Computed values

Crystal  System  Method  Remark  Intrinsic-atomic-orbital (IAO) charge of O (ground state) [e]
HfO2/SiO2 on Si(001)  O atom (bonded to 2 Si at 1.60 to 1.73 Å with an angle of 159°; 3.3 Å from the defect's centre; at the Si/SiO2 interface at the channel's upper face) at interstitial H (charge -1; 0.4 Å into the Si from the Si/SiO2 interface at the channel's upper face) in a stack  HSE06  one small model of the interface  -0.92
SiO2-covered Si(111)  O atom (bonded to 2 Si at 1.64 to 1.67 Å with an angle of 139°; 0.6 Å into the amorphous SiO2 from the interface) in a stack  HSE06  one small model of the interface  -0.90
amorphous Al2O3 on amorphous InGaZnO4  O atom (bonded to 1 Ga at 1.91 Å, 2 Zn at 2.02 to 2.27 Å and 1 In at 2.25 Å; 2.4 Å from the defect's centre; 5.1 Å into the amorphous InGaZnO4 from the interface) at an O vacancy (charge 0; 6.4 Å into the amorphous InGaZnO4 from the interface) in a stack  HSE06  one small model of the interface  -1.01
amorphous HfO2 on an amorphous SiO2 substrate (structural model 2)  O atom (bonded to 2 Si at 1.60 to 1.61 Å with an angle of 137°; 6.2 Å into the amorphous SiO2 from the interface) in a stack  HSE06  one small model of the interface  -0.93